Calculated properties

* baddeleyite-type hafnium dioxide, defect pair of a Nb dopant on a Hf site and a Sr dopant on a Hf site, lowest-energy configuration for each charge state: DD-r2SCAN (remark: not checked against measurements) Ω_rel for q = -2 with E_F at the valence-band maximum 13.2 Å^3, V_rel (q = -2, E_F = CBM) 10.7 Å^3
* diamond-cubic Ge in Fd-3m, interstitial Cr, charge +1, 5 unpaired electrons: PBEsol (remark: the host's gap nearly or wholly closes in this functional; rough, as an atom is too loosely held to be harmonic; sensitive to a small gap between the defect's levels) force constant k of the Cr–Ge stretch (4 nearest Ge atoms) 3.7 eV/Å², bond-stretching force constant k between Cr and its 5th through 10th closest Ge atoms 0.9 eV/Å²
* N on Si's site near the interface of pseudomorphic Si0.75Ge0.25 on Si(001), 2.4 Å into Si from interface 1, 4-fold Si-coordinated site: HSE06 (remark: one site in one model; this method missed its lab check) U_eff (q = 0) 0.49 eV
* Co(acac)3 adsorbed on Si-terminated CoSi2(111) precovered with 2.0 N(CH3)2 per nm², 1.49 nm² cell, acac: acetylacetonate: optB88-vdW//rev-vdW-DF2 (remark: the same calculation in rev-vdW-DF2 missed its lab check on clean surfaces; it binds differently on the clean surface) weakening of adsorption relative to the clean surface (positive if weaker) -0.25 eV
* hydroxylated monoclinic ZrO2(-111), with 4.5 bridging OH per nm², O atom (in C12H10Co2O6; bonded to C; one of 5 alike) of reacted dicobalt hexacarbonyl tert-butylacetylene (rearranged), coverage 0.75 per nm²: HSE06 ΔSCF on r2SCAN+rVV10 geometries (remark: not checked against measurements; other products may be lower; less sure, as electrons probably drifted into a level that the hole pulls down) core-level O 1s binding-energy shift (relative to O bonded to C in gaseous CCTBA) -0.70 eV
* amorphous Ga-Zn oxide (Ga:Zn = 1:1), O atom (bonded to 1 Ga and 3 Zn; 2.54 Å from the defect) at interstitial H (charge -1; as H on metal; nearest metals Zn at 1.6 Å, Ga at 1.8 Å, Zn at 2.4 Å, Ga at 3.0 Å and Zn at 3.1 Å): r2SCAN (remark: not checked against measurements; a learned potential made the glass; usually not the lowest form at this charge; without the cell's charged background, about 0.2 eV higher per unit of positive charge; with the core hole its sign may differ) initial-state O 1s core-level shift (CLS) from the mean O binding energy in the defect-free film -0.18 eV, change in the atom's initial-state O 1s binding energy on introducing the defect -0.38 eV
* 2H-WS2 in P63/mmc, Nb on W's site next to interstitial H, 2H polytype, at the measured lattice, charge 0, C2v symmetry, local vibrational mode: the highest of 5: r2SCAN harmonic vibrational wavenumber 1618 cm^-1, ω_harm (defect H → D) 1147 cm^-1
* amorphous In-Ga-Zn oxide (In:Ga:Zn = 1:1:4), In atom (with a share of the trapped electrons; neighbours O at 2.04, 2.10 and 2.30 Å; nearest metal Zn at 2.73 Å; 1.82 Å from the defect) at an O vacancy holding one H (charge -1; as H on metal; the missing O was bonded to 1 In and 2 Zn; nearest metals Zn at 1.6 Å, Zn at 1.8 Å, In at 1.8 Å, In at 2.8 Å and Zn at 2.8 Å): LAK ΔSCF on r2SCAN geometries (remark: not checked against measurements; a learned potential made the glass; metals trap two of the electrons, and in HSE06 such forms are almost never as stable as charge +1; without the cell's charged background, about 0.2 eV higher per unit of positive charge) In 3d XPS binding energy shift vs. the mean over In atoms in the defect-free film -0.30 eV